First-principles data

Q: What does HSE06 hybrid DFT give for YLa3O8 [Cm]?
A: The mean atomic volume is 14.7 Å³ per atom.

Task: estimate the TPSS result for CuIr2Hf [P4/mmm].
Answer: E_form -0.61 eV per atom

Q: What does DFT-LDA give for ZrSe2 [C2/m] (on the lattice of ZrS2)?
A: The density of states within about 0.2 eV of the Fermi energy is 0.160 states/eV per atom.

Task: estimate the r²SCAN+D3(BJ) result for ordered Sr0.5Ba0.5Br [R-3m].
Answer: density of states within about 0.2 eV of the Fermi energy 0.565 states/eV per atom and average band velocity magnitude at EF 2.353 10⁵ m/s